Simulation summary

Formula  Space group  Case  Method  Remark  Result
HfCSe4  C2/m  -  PBE  doubtful: it includes the strain energy of another functional's geometry  ΔE_f -0.07 eV per atom
hexagonal BP  No. 187  +2% (0001) biaxial strain, out-of-plane dimension fixed  r²SCAN  doubtful  direction-averaged hole mass m_h (harmonic mean) 0.372 m0
orthorhombic InI  No. 63  -  HSE06@PBE  -  calculated minimum vertical band gap 1.765 eV
WTaS2Se2  -  atomically thin sheet  PBE  -  mean density of states in a window of roughly ±0.2 eV centred on E_F 0.474 states/eV per atom
trigonal ReMoW2S8  No. 156  -  GFN1-xTB (tight binding)  doubtful: it relaxed to a cell whose proportions differ from the given one's by over 8%  C33 81.66 GPa; C44 7.26 GPa; Poisson's ratio (Voigt–Reuss–Hill average) 0.325
La2Au2GeSn  P3m1  -  PBEsol  doubtful: it includes the strain energy of another functional's geometry  ΔE_f -0.84 eV per atom
monoclinic ordered Sn0.25Ge0.75O2  No. 12  +1% axial strain in the [001] direction  GW (G0W0 from PBE)  -  calculated minimum vertical band gap 3.494 eV
trigonal ordered Li9Sn2.5Si1.5  No. 156  -  PET-OMat-S (machine-learned potential)  -  K_0 32 GPa
anti-La2O3-type Mg3Sb2  -  (0001) in-plane biaxial strain of -2.25%  HSEsol  -  calculated minimum vertical band gap 2.035 eV
tetragonal Bi2O2S  No. 139  -  PBE  -  ΔE_f -0.91 eV per atom
tetragonal TaNiNaO4  No. 95  -  PBE+U  -  maximum site-projected spin moment 1.800 μB
monoclinic ordered La4N2Te1.5Se1.5  No. 6  -  PBEsol  -  mass density 6.338 g cm⁻³; average nearest-neighbor distance ⟨d_NN⟩ 2.617 Å; unit-cell parameter a 6.784 Å; b-axis lattice constant 4.155 Å; c 16.61 Å; β (conventional cell) 91.35 °
trigonal PtIrO4  No. 164  -  r2SCAN+rVV10  -  volume per atom 11.5 Å³ per atom
orthorhombic SnTaScAs  No. 59  -  r²SCAN  -  ΔE_f -0.45 eV per atom
InSe  -  atomically thin sheet  PBEsol  -  EA 4.34 eV
HfZrGe2O8  Pmm2  at 2 GPa  LDA  -  calculated minimum vertical band gap 0.955 eV